DFT results

(NH2 + H)/GaN(10-10) (one Ga-NH2 bond per top Ga, one N-H bond per top N), surface Ga atom (bonded to 4 N; 1.7 Å below the surface's top heavy atom; one of 6 alike); r2SCAN ΔSCF on r2SCAN+rVV10 geometries (remark: its lab check passed, but had no case like this); ΔEB(Ga 2p3/2) relative to the substrate line 0.09 eV; Ga 2p3/2 initial-state shift vs. the substrate line -0.17 eV; final-state contribution to the Ga 2p3/2 core-level shift relative to the substrate peak 0.26 eV
am-InGaZnO4 with a surface OH concentration of 6.9 per nm², surface Ga atom (bonded to 4 O, and to N of the adsorbate; 2.6 Å below the adsorbate-free surface's top heavy atom) beside intact adsorbed N2H4, surface coverage 0.86 nm⁻²; r2SCAN ΔSCF on r2SCAN+rVV10 geometries (remark: its lab check passed, but had no case like this; one small patch, and a learned potential made the glass; the surface is metastable, as it has a lower form); ΔEB(Ga 2p3/2) relative to the substrate line 0.27 eV; Ga 2p3/2 initial-state shift vs. the substrate line -0.04 eV; final-state contribution to the Ga 2p3/2 core-level shift relative to the substrate peak 0.31 eV
amorphous SiO2 with 4.1 Si-CH3 groups/nm², Ga atom (in a molecule with no bond to the surface; bonded to 3 C) of intact adsorbed GaEt3, surface coverage 0.69 nm⁻²; r2SCAN ΔSCF on r2SCAN+rVV10 geometries (remark: not checked against measurements; one small patch, and a learned potential made the glass); core-level Ga 2p3/2 binding-energy shift (relative to Ga bonded to 3 C in gaseous GaEt3) -1.51 eV; initial-state part of the Ga 2p3/2 shift (relative to Ga bonded to 3 C in gaseous GaEt3) -0.80 eV; final-state (screening) part of the Ga 2p3/2 shift (relative to Ga bonded to 3 C in gaseous GaEt3) -0.71 eV
hydroxyl-terminated beta-Ga2O3 (010) surface carrying 5.8 OH/nm² at terminal sites and 5.8 OH/nm² at bridging sites, Ga atom (in C2H6Ga; bonded to 2 C, and to 2 O of the surface) of the adsorbed product of the step O-H* + GaMe3 → O-GaMe2* + CH4, surface coverage 0.73 nm⁻²; r2SCAN ΔSCF on r2SCAN+rVV10 geometries (remark: not checked against measurements; the product may have lower forms); Ga 2p3/2 CLS (ref. Ga bound to 3 C in GaMe3 gas) -0.94 eV; initial-state part of the Ga 2p3/2 shift (relative to Ga bonded to 3 C in gaseous GaMe3) 0.02 eV; final-state (screening) part of the Ga 2p3/2 shift (relative to Ga bonded to 3 C in gaseous GaMe3) -0.96 eV
H-terminated Si(100)-(2×1) (one H per dimer atom), Ga atom (in C2H6Ga; bonded to 2 C, and to Si of the surface) of the adsorbed product of the step Si-H* + GaMe3 → Si-GaMe2* + CH4, surface coverage 0.85 nm⁻²; PBEsol ΔSCF on r2SCAN+rVV10 geometries (remark: not checked against measurements; the product may have lower forms); Ga 2p3/2 CLS (ref. Ga bound to 3 C in GaMe3 gas) -1.40 eV
bare (0001)-oriented β-Si3N4 surface, Ga atom (bonded to 3 N of the surface) of reacted GaMe3 (split into Ga (on N) and 3 × CH3 (on Si)), surface coverage 0.67 nm⁻²; PBEsol ΔSCF on r2SCAN+rVV10 geometries (remark: not checked against measurements; the surface is metastable, as it has a lower form; other products may be lower); Ga 2p3/2 CLS (ref. Ga bound to 3 C in GaMe3 gas) 0.66 eV
Ir(111) with a quarter monolayer of O adsorbed at fcc hollows in a (2×2) pattern, Ga atom (in CH3Ga; bonded to C, and to 3 Ir of the surface) of reacted GaMe3 (split into CH3Ga (on Ir) and 2 × CH3 (on Ir)), surface coverage 0.98 nm⁻²; r2SCAN ΔSCF on r2SCAN+rVV10 geometries (remark: not checked against measurements; other products may be lower); core-level Ga 2p3/2 binding-energy shift (relative to Ga bonded to 3 C in gaseous GaMe3, after adding the adsorbate-free surface's work function) -1.03 eV; initial-state part of the Ga 2p3/2 shift (relative to Ga bonded to 3 C in gaseous GaMe3, after adding the adsorbate-free surface's work function) 2.11 eV; final-state (screening) part of the Ga 2p3/2 shift (relative to Ga bonded to 3 C in gaseous GaMe3, after adding the adsorbate-free surface's work function) -3.14 eV
am-Al2O3 with a surface OH concentration of 7.2 per nm², Ga atom (bonded to 3 C, and to O of the surface) of intact adsorbed GaEt3, surface coverage 0.90 nm⁻²; PBEsol ΔSCF on r2SCAN+rVV10 geometries (remark: not checked against measurements; one small patch, and a learned potential made the glass; the surface is metastable, as it has a lower form); core-level Ga 2p3/2 binding-energy shift (relative to Ga bonded to 3 C in gaseous GaEt3) -1.80 eV